{"compound": "LaInS2", "space_group": "R-3m, #166", "method": "DFT-LDA", "direction-averaged hole mass m_h (harmonic mean) [mₑ]": 0.334}
{"compound": "Ag2In2Se3Te", "space_group": "C2", "method": "AK13", "direction-averaged hole mass m_h (harmonic mean) [mₑ]": 0.385}
{"compound": "Cu2Al2SeSTe2", "space_group": "C2, #5", "method": "SCAN", "direction-averaged hole mass m_h (harmonic mean) [mₑ]": 0.370}
{"compound": "ordered Ga0.5Al0.5Sb", "space_group": "Pmc2_1, #26", "method": "DFT-LDA", "direction-averaged hole mass m_h (harmonic mean) [mₑ]": 0.133}
{"compound": "LiMgZrAu", "space_group": "F-43m, #216", "method": "DFT (PBEsol)", "direction-averaged hole mass m_h (harmonic mean) [mₑ]": 0.260, "polycrystalline shear modulus in the Voigt-Reuss-Hill approximation [GPa]": 58.55, "Hill-averaged Young's modulus [GPa]": 145.5, "C11 [GPa]": 142.2, "C12 [GPa]": 70.21}
{"compound": "La3Tl3S3TeSe2", "space_group": "Cm, #8", "method": "TASK", "direction-averaged hole mass m_h (harmonic mean) [mₑ]": 0.484}
{"compound": "Li2GaBO4", "space_group": "I-4, #82", "method": "DFT (PBEsol)", "remark": "doubtful", "direction-averaged hole mass m_h (harmonic mean) [mₑ]": 2.455}
{"compound": "LiBC4P4", "space_group": "P-43m, #215", "method": "DFT (PBEsol)", "direction-averaged hole mass m_h (harmonic mean) [mₑ]": 2.984, "C11 [GPa]": 12.88, "C12 [GPa]": 12.53, "C44 [GPa]": -0.91}
{"compound": "Ag2HfCl6", "space_group": "P-31m, #162", "method": "r2SCAN+D3(BJ)", "remark": "doubtful", "direction-averaged hole mass m_h (harmonic mean) [mₑ]": 1.916}
{"compound": "AlInSi2O7", "space_group": "C2", "method": "AM05", "remark": "doubtful", "direction-averaged hole mass m_h (harmonic mean) [mₑ]": 1.628}
{"compound": "Ca2PtO4", "space_group": "Cmmm", "method": "DFT (PBEsol)", "remark": "doubtful", "direction-averaged hole mass m_h (harmonic mean) [mₑ]": 1.655}
{"compound": "Li2InAlSe4", "space_group": "I-4, #82", "method": "EV93", "direction-averaged hole mass m_h (harmonic mean) [mₑ]": 0.721}